Calculated properties

With HSE06 hybrid DFT, we obtain for a neutral Pd vacancy (next to 8 Pd and 4 Y) in CaYPd6 (space group #123) (32 atoms per supercell) a density of states within about 0.4 eV of the Fermi level of 0.322 states/eV per atom.
Calculations on potassium hexafluoroarsenate(V) (space group #12) with DFT (PBEsol) (remark: doubtful) yield a hole mass (harmonic mean over directions) of 8.031 m_e.
Calculations on CsKMoOF5 (space group #44) with RS-DDH yield a largest spin moment on one atom of 0.921 μB.
With MS-B86bl, we obtain for a Sn-on-Zr substitution (next to 2 C and 4 N) in HfZrCN (space group #99) (substituted fraction x = 1/12) (remark: doubtful: it includes the strain energy of another functional's geometry) a substitution energy of 5.91 eV.
With HSE06 hybrid DFT, we obtain for P substituting for O (site 2 of 3) in clinopyroxene MgGeO3 (space group C2/c) (1 in 24) a substitution energy of 6.67 eV.
With DFT (PBEsol), we obtain for a Mo-on-Ti substitution in Ti2Zn5Sn (space group #55) (substituted fraction x = 1/8) a substitution energy of 0.98 eV.
With MS0, we obtain for Sc6PtS2 (space group #189) a volume of 19.4 Å³/atom.
With DFT (PBEsol), we obtain for HP3-silicon(IV) sulfide an onset of strong absorption (10 per μm) of 3.760 eV, a reflectance at 589 nm of 20.95 %, a refractive index at 589 nm of 2.688, an extinction coefficient at 589 nm of 0.000, a refractive index at 193 nm of 2.347 and an extinction coefficient at 193 nm of 2.096.